Calculated properties

[RPBE//rev-vdW-DF2] surface Al(CH3)2Cl splitting into Al(CH3)Cl and CH3, all adsorbed, on Al/Co-terminated CoAl(110) precovered with 3.3 PF3 per nm², 0.91 nm² surface supercell: saddle-point energy with respect to the gaseous reactant = 0.64 eV, difference in gas-referenced transition-state energy between the covered and clean surfaces (covered − clean) = 0.85 eV
[binary-encounter-Bethe (BEB) theory on G0W0 levels//ωB97X-D3(BJ)] gaseous SiHMe2, name: hydridodimethylsilicon (remark: not checked against measurements): total EI cross section (8 eV) = 0.0104 Å², total EI cross section (10 eV) = 0.355 Å², total EI cross section (12 eV) = 0.755 Å², total EI cross section (15 eV) = 1.90 Å², total EI cross section (20 eV) = 4.54 Å², total EI cross section (30 eV) = 8.00 Å²
[rev-vdW-DF2] SiH4 adsorbed on Si-terminated Mo3Si(110) precovered with 8.9 Si per nm², 1.35 nm² cell: d_Si–H of the adsorbed species = 1.49 Å
[DFT-HSE06] MgO (Fm-3m), Ti on Mg's site next to a vacancy of Mg, charge +2, spin 1, about C2v symmetry, nucleus: Mg with 6 O at 2.00 to 2.24 Å, 2.24 Å from the atom with the most spin, mean of 2 alike (remark: HSE06, which gave the structure, may spread the hole too far; the isotropic part lacks core polarization): isotropic HFCC of magnesium-25 = 2.83 MHz, b(²⁵Mg) = (A∥ − a)/2 = -0.38 MHz
[rev-vdW-DF2] Al(CH3CH(CH2)CH3)(dmap) adsorbed on Al/Cu-terminated η2-CuAl(001) (axes b < c < a), dmap: 1-dimethylamino-2-propoxide: d_Al–N of the adsorbed species = 2.11 Å, largest C-N bond length inside the adsorbate = 1.49 Å
[rev-vdW-DF2] hydroxylated alpha-Al2O3 (0001) carrying 15.3 × 10¹⁴ bridging OH/cm², band of the O-H stretch of hydrogen-bonded OH bonded to two Al (one mode per cell) at the reacting site after the step Ru(dmbd)(CO)3 → Ru(dmbd)(CO)2* + CO (dmbd = 2,3-dimethylbutadiene), 1.4 nm² supercell (remark: not checked against measurements; the product may have lower forms): infrared intensity per cell for polarization perpendicular to the surface = 68 km/mol
[HSE06 on r2SCAN geometries] amorphous In-Ga mixed oxide with a molar In-to-Ga ratio of 1:2, O atom (bonded to 3 Ga; 3.66 Å from the defect) at an O vacancy (charge +2; the missing O was bonded to 1 In and 2 Ga; nearest metals Ga at 2.1 Å, In at 2.1 Å, Ga at 2.2 Å, Ga at 2.6 Å and Ga at 3.4 Å) (remark: such values missed their lab check; a learned potential made the glass): oxygen-17 quadrupolar coupling C_Q = 5.85 MHz
[r2SCAN-D4 on a saddle from the learned potential OrbMol-v2] Rh(CH2CHCH2)(CO)2 + Cl2 → Rh(CH2CHCH2)Cl2(CO)2 (gas phase, oxidative addition) (remark: not checked against measurements; DFT didn't confirm this saddle): singlet TS electronic energy with respect to the isolated reactants = 34.7 kJ/mol
[r2SCAN+rVV10] bare NiO(100), top Ni atom (originally bonded to 5 O) carrying 2 Cl and 1 py (the surface has 2 H on its O atoms; py = pyridine), 1.38 nm² cell: atoms-in-molecules (AIM) Bader charge of Ni = 1.17 e, Σq_Bader over the ligands = -1.22 e, outward displacement of the Ni atom = 1.31 Å, shortest surface bond of the Ni atom = 2.04 Å, number of remaining Ni–surface bonds = 2
[ωB97X-D3(BJ)] gas-phase abstraction pathway from Si(CH3)4 + CH3 to Si(CH2)(CH3)3 + CH4: ΔrS(298 K, 1 bar) = 23.7 J/(mol K), ΔZPE of reaction = 3.5 kJ/mol
[LAK on r2SCAN geometries] amorphous Ga-Zn mixed oxide with a molar Ga-to-Zn ratio of 2:1, O atom (bonded to 3 Ga and 1 Zn; 3.09 Å from the defect) at interstitial H (charge -1; as a hydroxyl; nearest metals Ga at 2.4 Å, Ga at 2.6 Å, Ga at 2.8 Å, Ga at 2.9 Å and Ga at 3.1 Å) (remark: such values missed their lab check; a learned potential made the glass; metals trap two of the electrons): oxygen-17 quadrupolar coupling C_Q = 3.60 MHz
[r2SCAN+rVV10] In/F co-doped CaTiO3 perovskite (1 In replacing Ti and 1 F replacing O per 8 f.u.), most stable configuration found, fully relaxed, P1 symmetry, pseudocubic a ≤ b ≤ c (remark: not checked against measurements): lattice constant a = 3.825 Å, cell parameter along the b axis = 3.838 Å, cell length c = 3.863 Å, volume per formula unit = 56.68 Å³, average M–X–M angle between connected octahedra = 151.8 degrees, maximum deviation of the cell angles from 90° = 1.3 degrees
[DFT-HSE06] Ge dangling bond backed by two Si and one Ge near the interface of SiO2 on relaxed Si0.25Ge0.75(001), 0.9 Å into the Si0.25Ge0.75 from interface 1, total charge 0, reaction: Ge-H + H2O → Ge-OH + H2 (remark: one path at one site in one model; the products have a lower arrangement; not checked against measurements): final-state energy relative to the isolated neutral passivated site and gas-phase H2O = 0.91 eV
[DD-r2SCAN] InGaZnO4 (P2/m), Al on Ga's site next to a vacancy of Ga, with its cations ordered, net spin 1 μB at charge 0 and 0 μB at charge -1 (remark: one charge is never the lowest (negative U); from an extrapolated curve; such barriers missed their lab check, and real ones can be far lower): classical hole capture barrier at charge -1 from the configuration coordinate diagram = 0.19 eV
[DFT (LDA)] perovskite CaTiO3 with 6 Nd for Ca and 6 Al for Ti in 8 formula units, one quasi-random cell, stress-free (remark: not checked against measurements): energy with respect to 0.25 CaTiO3 + 0.75 NdAlO3 in their perovskite phases = 55.2 meV per formula unit
[PBE0-D3(BJ)//ωB97X-D3(BJ)] gas-phase ion-pair formation e⁻ + SnF(hmds) → Sn(hmds)⁺ + F⁻ + e⁻, hmds: bis(trimethylsilyl)amido (remark: not checked against measurements): 0 K thermochemical threshold energy = 7.59 eV
[DFT-r2SCAN] ZrB2 (P6/mmm), Au migration by the interstitial mechanism (remark: not checked against measurements; may not be converged with the cell's size; a lower path may be missing): formation energy of the highest transition state for Au migration, referenced to bulk Au = 13.75 eV
[rev-vdW-DF2] decomposition of surface-bound CH3CH(CH3)OH to surface-bound CH3CH(CH3)O and H on Mo(110) with 10.7 coadsorbed F atoms per nm², 1.12 nm² surface supercell (remark: the layer has a lower arrangement that the search missed; the barrier may be too high, as the path starts above the reactants' lowest state): O-H bond length in the transition state (breaking bond) = 1.24 Å, ν_imag of the transition state (magnitude, slab frozen) = 1278 1/cm, net charge on the adsorbate at the saddle point (Bader partitioning) = -0.24 e, change in forward activation energy on including zero-point energy = -0.19 eV
[HSE06 on r2SCAN+rVV10 geometries] polar orthorhombic (Pca21) Hf0.5Zr0.5O2 with Y on 3.12% of the cation sites and P on 3.12% of the cation sites, stress-free, one quasi-random Hf15Zr15YPO64 cell (remark: not checked against measurements): calculated Eg (counting any defect levels) = 5.49 eV
[DFT-r2SCAN] amorphous In-Zn mixed oxide with a molar In-to-Zn ratio of 5:1, O atom (bonded to 2 In and 1 Zn; to 2 In and 2 Zn without the defect; 1.97 Å from the defect) at an O vacancy (charge +2; the missing O was bonded to 3 In and 1 Zn; nearest metals Zn at 2.1 Å, In at 2.4 Å, In at 2.5 Å, In at 2.6 Å and In at 3.1 Å) (remark: such values missed their lab check; a learned potential made the glass): oxygen-17 quadrupolar coupling C_Q = 4.10 MHz, quadrupolar asymmetry = 0.09
[DFT-r2SCAN] amorphous oxide with a metal composition of In:Ga:Zn = 3:2:1, O atom (bonded to 1 In and 2 Ga; 3.37 Å from the defect) at an O vacancy (charge 0; the missing O was bonded to 2 In, 1 Ga and 1 Zn; nearest metals Zn at 1.5 Å, Ga at 1.7 Å, In at 2.2 Å, In at 2.7 Å and In at 3.2 Å) (remark: not checked against measurements; a learned potential made the glass; with the core hole its sign may differ): O 1s XPS binding energy shift (initial-state approximation) referenced to the mean of all O sites in the defect-free film = -0.02 eV, change in the atom's initial-state O 1s binding energy on introducing the defect = -0.11 eV
[DFT-r2SCAN] amorphous In-Ga mixed oxide with a molar In-to-Ga ratio of 1:5, O atom (bonded to 3 Ga; 2.91 Å from the defect) at an O vacancy holding one H (charge -1; as H on metal; the missing O was bonded to 1 In and 2 Ga; nearest metals Ga at 1.3 Å, Ga at 1.8 Å, In at 2.4 Å, Ga at 3.1 Å and Ga at 3.6 Å) (remark: such values missed their lab check; a learned potential made the glass; the structure isn't a minimum in HSE06; it may ionize in a larger cell; metals trap two of the electrons, and in HSE06 such forms are almost never as stable as charge +1): oxygen-17 quadrupolar coupling C_Q = 5.74 MHz, quadrupolar asymmetry = 0.29
[harmonic transition-state theory on RPBE//rev-vdW-DF2] Rh(PF3)_ads → Rh_ads + PF3_ads on rhodium (100) (remark: a ligand is bound by another atom than usual; the saddle is mainly another motion than the bond's breaking): log₁₀ of the forward rate constant kf (s⁻¹) at 200 °C = 11.9, log₁₀ of the forward rate constant kf (s⁻¹) at 300 °C = 12.0, log₁₀ of the forward rate constant kf (s⁻¹) at 400 °C = 12.0
[HSE06 on r2SCAN geometries] amorphous oxide with a metal composition of In:Ga:Zn = 1:4:1, O atom (bonded to 3 Ga; 3.16 Å from the defect) at interstitial H (charge -1; as H on metal; nearest metals Ga at 1.7 Å, Zn at 1.8 Å, Ga at 2.8 Å, Ga at 3.0 Å and Ga at 3.1 Å) (remark: such values missed their lab check; a learned potential made the glass; usually not the lowest form at this charge): oxygen-17 quadrupolar coupling C_Q = 5.85 MHz
[DD-RSH-CAM] ZnMgO2 (Pmc21), Ga dopant on a Zn site (Ga_Zn), chemically ordered alloy: nearest-neighbor Ga-O distance (charge state +1) = 1.85 Å, Ga off-site displacement, q = +1 = 0.00 Å
[LAK on r2SCAN geometries] Tl-doped GaSb (F-43m, 5.5×10²⁰ cm⁻³, 3.12% of Ga sites substituted), periodic dopant array, charge state q = 0, cell fixed to the undoped r2SCAN+rVV10 lattice, no SOC (remark: not checked against measurements): calculated band gap Eg of the undoped host = 0.762 eV, calculated occupied–unoccupied gap of the doped cell on the sampled k-grid = 0.725 eV
[DFT-r2SCAN] an extra Pt atom in amorphous Ni60Nb40, relaxed from the largest voids, mean over sites (remark: this method missed its lab check; a learned potential made the glass; single hops understate the barrier to diffusion): smallest single-jump activation barrier = 1.47 eV
[RPBE//rev-vdW-DF2] SiH3SiHSiH3 adsorbed on Ru/Si-terminated CsCl-type RuSi(110) precovered with 6.2 CO per nm², 0.97 nm² surface supercell (remark: the same calculation in rev-vdW-DF2 missed its lab check on clean surfaces; an adsorbed state may be short-lived; a bond is so stretched that an adsorbate may be little more than its pieces): ΔΔE_ads vs. clean surface (positive = weaker binding) = 2.35 eV
[r2SCAN+rVV10] polar orthorhombic (Pca21) ZrO2 with Lu on 6.25% of the cation sites and compensating vacancies on 1.56% of the O sites, uniform switching with polar-spacer interchange, (111) film, ε_biax = 0%, one quasirandom Zr30Lu2O63 cell (remark: not checked against measurements): polarization reversal barrier = 34.2 meV per formula unit, reaction energy of polarization switching, E_final − E_initial, without dopant rearrangement = 13.5 meV per formula unit, spontaneous polarisation along c, taken as half the switched charge = 48.6 μC/cm², out-of-plane spontaneous polarization = 28.3 μC/cm²
[DFT-r2SCAN] missing O atom with N added, near the boundary of amorphous Al2O3 on amorphous InGaZn4O7, 6.4 Å from interface 1 on the amorphous InGaZn4O7 side (remark: one site in one model; the glass itself may hold the carrier; the passivant doesn't stay bonded at the defect; a nearby site is lower; a lower state of another sort isn't counted; includes a wider rearrangement of the stack; the same calculation in HSE06 missed its lab check): (+5/+3) charge transition level above the VBM of amorphous InGaZn4O7 = 0.27 eV, (+5/+2) charge transition level above the VBM of amorphous InGaZn4O7 = 0.32 eV
[RPBE on r2SCAN+rVV10 geometries] a shorted capacitor of tetragonal (P4mm) PbTiO3 (001) between Cr(001) electrodes, 16 cation planes thick, ending in TiO2 below and PbO above, bcc Cr strained to fit the film, abrupt single-domain model, at the top electrode (remark: the same calculation in r2SCAN+rVV10 missed its lab check; carriers spilled into the film in r2SCAN+rVV10, so barriers and fields reflect a pinned band edge, not the interface; sensitive to the k-mesh; includes any change in the interface's bonding): switching-induced shift of the electron injection barrier (P away from minus toward the electrode) = 0.04 eV
[r2SCAN on r2SCAN+rVV10 geometries] clean (100) surface of TiN, reacted SiBr4 (split into Br3Si (on Ti) and Br (on Ti)), at a coverage of 0.86/nm² (remark: other products may be lower): work function Φ of the adsorbate/substrate system = 4.46 eV